| compound | symmetry | theory | remark | energy of mixing from CuI and CuCl in the F-43m structure [meV/atom] |
|---|---|---|---|---|
| cubic ordered CuI0.75Cl0.25 | #215 | WC | doubtful: it includes the strain energy of another functional's geometry | 21.94 |